Computed values

formula & symmetry & method & remark & magnetocrystalline anisotropy per volume (positive for an easy axis) [MJ/m³] & experimental value \\
\hline
Co & P6/mmm & DFT (PBEsol) & doubtful & -2.172 & Co (P63/mmc): magnetic anisotropy constant = 0.43 MJ/m³ (298 K, K1) \\